DFT results

La4Ni3O8 (space group I4/mmm) by r²SCAN+U => ρ 6.87 g cm⁻³, formation energy ΔEcp relative to the most competing phases 122 meV/atom
orthorhombic NdB2C (space group Pmma) by r2SCAN meta-GGA => ρ 6.01 g cm⁻³, formation energy ΔEcp relative to the most competing phases 70 meV/atom, D(EF) 0.24 per eV per atom
Cs3Cu5O4 (space group C2/m) by r2SCAN meta-GGA => ρ 4.29 g cm⁻³, formation energy ΔEcp relative to the most competing phases 54 meV/atom, cohesive energy per atom 3.64 eV/atom
tetragonal KTi6Bi2 (space group P4/mmm) by r2SCAN meta-GGA => ρ 5.78 g cm⁻³, formation energy ΔEcp relative to the most competing phases 115 meV/atom, cohesive energy per atom 3.82 eV/atom, D(EF) 0.80 per eV per atom
La3Cu3BiSb3 (space group R3m) by r2SCAN meta-GGA => ρ 7.40 g cm⁻³, formation energy ΔEcp relative to the most competing phases 124 meV/atom, cohesive energy per atom 4.14 eV/atom, D(EF) 0.12 per eV per atom
orthorhombic BaCd2BiSb (space group Pnma) by rev-vdW-DF2 => ρ 7.09 g cm⁻³, formation energy ΔEcp relative to the most competing phases 38 meV/atom, D(EF) 0.01 per eV per atom
AlBN2 (space group I-42d) by r2SCAN meta-GGA => ρ 3.43 g cm⁻³, formation energy ΔEcp relative to the most competing phases 282 meV/atom, cohesive energy per atom 6.06 eV/atom
BaFe2N2 (space group Pmmn) by r2SCAN meta-GGA => ρ 5.88 g cm⁻³, cohesive energy per atom 4.51 eV/atom, D(EF) 0.341 per eV per atom
monoclinic CsHg2Cl5 (space group P2_1/m) by r²SCAN+rVV10 => ρ 5.09 g cm⁻³, formation energy ΔEcp relative to the most competing phases 1 meV/atom, cohesive energy per atom 2.36 eV/atom
orthorhombic Rb2NaSbSe2S2 (space group Fmm2) by r²SCAN+rVV10 => ρ 3.75 g cm⁻³, formation energy ΔEcp relative to the most competing phases 6 meV/atom, cohesive energy per atom 3.15 eV/atom
orthorhombic Sm2Te3 (space group Pnma) by HSE06+D3 => ρ 7.63 g cm⁻³, formation energy ΔEcp relative to the most competing phases -97 meV/atom [experimental value: density = 7.31 g/cm³ (orthorhombic)]
trigonal MnFe6Ge2 (space group P-3m1) by r2SCAN meta-GGA => ρ 8.18 g cm⁻³, formation energy ΔEcp relative to the most competing phases 71 meV/atom, cohesive energy per atom 4.35 eV/atom, D(EF) 0.32 per eV per atom
TmTa4B10 (space group Cmmm) by r2SCAN meta-GGA => ρ 11.72 g cm⁻³, formation energy ΔEcp relative to the most competing phases 50 meV/atom, D(EF) 0.24 per eV per atom
rhombohedral Ga7GeAs3S4 (space group R3m) by r²SCAN+rVV10 => ρ 4.51 g cm⁻³, formation energy ΔEcp relative to the most competing phases 43 meV/atom, cohesive energy per atom 3.66 eV/atom
rhombohedral Ir4Ga5Al6 (space group R3) by r2SCAN meta-GGA => ρ 9.15 g cm⁻³, cohesive energy per atom 4.91 eV/atom
InO (space group I4/mmm) by r2SCAN meta-GGA => ρ 5.98 g cm⁻³